Calculated properties

SiH3Cl on clean monoclinic HfO2(-111) (non-dissociative adsorption, θ = 0.76 nm⁻²) was studied in rev-vdW-DF2//r2SCAN+rVV10 (remark: not checked against measurements; partly dissociated, with a bond stretched by over 18%; at best metastable, as a reacted form is lower in r2SCAN+rVV10), where its E_slab+ads − E_slab − E_ads,free equals -1.33 eV.
Within optB88-vdW//rev-vdW-DF2, MoCp2Cl2 adsorbed on Mo(110) precovered with 14.3 Zn per nm² (supercell area of 1.75 nm²) (remark: the same calculation in rev-vdW-DF2 missed its lab check on clean surfaces) is found to have a chemisorption or physisorption energy (negative if bound) of -1.37 eV.
O2 adsorbed on Rh(111) precovered with 1.9 (MeCp) per nm² (1.57 nm² cell) was studied in rev-vdW-DF2 (remark: this method missed its lab check on clean surfaces), where its chemisorption or physisorption energy (negative if bound) equals -1.90 eV.
atomic Br adsorbed on Al-terminated Al3Ta(110) precovered with 8.6 C per nm² (1.4 nm² cell) was studied in RPBE//rev-vdW-DF2 (remark: the same calculation in rev-vdW-DF2 missed its lab check on clean surfaces; the surface itself rearranges; the layer rearranges into a lower form than its reference; the layer has a lower arrangement that the search missed; may include a further rebuilding of the surface), where its chemisorption or physisorption energy (negative if bound) equals -3.53 eV.
Within r2SCAN+rVV10, MoF6/Ta(110), clean surface (non-dissociative adsorption, θ = 0.81 nm⁻²) (remark: this method missed its lab check; partly dissociated, with a bond stretched by over 18%; at best metastable, as a reacted form is lower in r2SCAN+rVV10) is found to have an E_slab+ads − E_slab − E_ads,free of -4.28 eV.
Within ωB97M-V//r2SCAN+rVV10, GaMe3 adsorbed on bare diamond(100), with symmetric dimers (2×1) (non-dissociative adsorption, θ = 0.99 nm⁻²) (remark: the same calculation in r2SCAN+rVV10 missed its lab check; partly dissociated, with a bond stretched by over 18%; at best metastable, as a reacted form is lower in r2SCAN+rVV10) is found to have an E_slab+ads − E_slab − E_ads,free of -3.28 eV.
Within RPBE-D3//r2SCAN+rVV10, octafluorocyclobutane adsorbed on bare GaN(10-10) (non-dissociative adsorption, θ = 1.01 nm⁻²) (remark: not checked against measurements) is found to have an E_slab+ads − E_slab − E_ads,free of -0.33 eV.
CH2CHCH2-precovered Ir(211) (1.8 CH2CHCH2 per nm²) with adsorbed NH3 (supercell area of 1.09 nm²) was studied in RPBE//rev-vdW-DF2 (remark: the same calculation in rev-vdW-DF2 missed its lab check on clean surfaces), where its chemisorption or physisorption energy (negative if bound) equals -0.54 eV and its shift in adsorption energy vs. the clean surface (positive if weaker) equals 0.41 eV.
MeOH adsorbed on Si(111), with one F on each top Si atom (non-dissociative adsorption, θ = 0.87 nm⁻²) was studied in r2SCAN+rVV10 (remark: not checked against measurements; an idealized termination), where its E_slab+ads − E_slab − E_ads,free equals -0.39 eV.
CO2 on the 2×1 reconstructed Ge(100) surface terminated by one H per dimer atom (non-dissociative adsorption, θ = 0.78 nm⁻²) was studied in rev-vdW-DF2//r2SCAN+rVV10 (remark: not checked against measurements), where its E_slab+ads − E_slab − E_ads,free equals -0.15 eV.
AlCl3 on Al-terminated RuAl(100) with 14.9 preadsorbed Al atoms per nm² (supercell area of 1.07 nm²) was studied in r2SCAN+rVV10//rev-vdW-DF2 (remark: the same calculation in rev-vdW-DF2 missed its lab check on clean surfaces; the layer is metastable), where its chemisorption or physisorption energy (negative if bound) equals -1.73 eV and its shift in adsorption energy vs. the clean surface (positive if weaker) equals 0.93 eV.
Within HSE06-D3//r2SCAN+rVV10, AlEt3 adsorbed on fluorinated bixbyite In2O3(111), with 3.4 bridging F per nm² (coverage 0.56 per nm², intact) (remark: not checked against measurements; counts from the monomer, though the vapour can be largely dimers; at best metastable, as a reacted form is lower in r2SCAN+rVV10) is found to have an E_slab+ads − E_slab − E_ads,free of -2.33 eV.
Si2H6 adsorbed on bare GaAs(110) (coverage 0.74 per nm², intact) was studied in r2SCAN+rVV10 (remark: this method missed its lab check), where its E_slab+ads − E_slab − E_ads,free equals -0.62 eV.
HI on the Ru(0001) surface at a p-cymene precoverage of 0.6 molecules nm⁻² (1.59 nm² cell, cymene: p-cymene) was studied in optB88-vdW//rev-vdW-DF2 (remark: the same calculation in rev-vdW-DF2 missed its lab check on clean surfaces; an adsorbed state may be short-lived), where its chemisorption or physisorption energy (negative if bound) equals -0.78 eV.
CH3CH2CCH/CoSi2(110) with mixed Co/Si termination was studied in optB88-vdW//rev-vdW-DF2 (remark: the same calculation in rev-vdW-DF2 missed its lab check), where its chemisorption or physisorption energy (negative if bound) equals -2.56 eV and its energy of formation from CH4(g) and H2(g) equals 2.85 eV.
HiPr-amd adsorbed on Ni/Si-terminated NiSi(010) (axes b < a < c) (HiPr-amd: N,N'-diisopropylacetamidine) was studied in RPBE//rev-vdW-DF2 (remark: the same calculation in rev-vdW-DF2 missed its lab check; may include a sideways shift of the top layer, which this method favours), where its chemisorption or physisorption energy (negative if bound) equals -0.34 eV and its formation energy relative to CH4(g), NH3(g) and H2(g) equals 7.91 eV.